r2SCAN+rVV10 gives Tl3Y2PuS6 (space group C2/m) a band center ε_5f − E_VBM of occupied Pu states of -0.57 eV, a per-atom electron population of the occupied S(3p) states of 4.7 and a band center ε_3p − E_VBM of occupied S states of -2.86 eV.
r2SCAN meta-GGA predicts that Y4Ru2Zn (space group R-3m) has a mean atoms-in-molecules (AIM) charge on Y of 1.42 e, a mean atoms-in-molecules (AIM) charge on Ru of -2.39 e and a mean atoms-in-molecules (AIM) charge on Zn of -0.89 e.
r2SCAN meta-GGA predicts that tetragonal VFeNi2 (space group P4/mmm, No. 123) has a resistivity–mean free path product along the worst axis of 17.0 ×10⁻¹⁶ Ω m² and a current spin polarisation P of -26 %.
r2SCAN+U gives orthorhombic CoSc2IrO8 (space group Cmmm, No. 65) a lightness in the CIE L*a*b* color space of 65, a CIE 1976 a* coordinate of 4, a b* of 6 and a C* of 7.
r2SCAN meta-GGA gives CoNi4Ga5 (space group P4/mmm) a magnetic moment per atom of 0.08 μ_B/atom.
r2SCAN meta-GGA predicts that Pd3AuAl4 (space group R3) has a Fermi-level DOS including spin-orbit effects of 0.19 per eV per atom.
r2SCAN+rVV10 predicts that RbPuSiSe4 (space group P-1) has a magnetic moment on the plutonium atom of 4.86 Bohr magnetons.
r2SCAN+SOC gives orthorhombic ScCo6Zn6 (space group Immm, No. 71) a spin magnetization of 0.59 T.
r2SCAN meta-GGA gives orthorhombic RbPuRuO6 (space group Imma, No. 74) a size of the spin moment per plutonium atom with spin-orbit interaction included of 1.89 Bohr magnetons, a size of the spin moment per ruthenium atom with spin-orbit interaction included of 1.16 Bohr magnetons and a total spin moment M_spin with spin–orbit coupling (SOC) of 1.91 μB per formula unit.
r2SCAN meta-GGA gives Tm3Pd4Ge4 (space group Immm) a lightness in the CIE L*a*b* color space of 73, a CIE 1976 a* coordinate of 0.00, a b* of 1 and a C* of 1.
r2SCAN meta-GGA predicts that monoclinic Ca2Ta2O7 (space group C2/m, No. 12) has a mean atoms-in-molecules (AIM) charge on Ca of 1.63 e, a mean atoms-in-molecules (AIM) charge on Ta of 2.91 e and a mean atoms-in-molecules (AIM) charge on O of -1.30 e.
r2SCAN meta-GGA gives Hf2Ni2Si3 (space group Cmcm) a zz component of the Ni electric-field-gradient tensor in its principal axis system of 2.42 ×10²¹ V/m², an asymmetry parameter of the electric field gradient at Ni of 0.44, a Ni NQCC (absolute value) of 9.47 MHz and a highest zero-field quadrupole resonance frequency of the Ni nuclei of 4.89 MHz.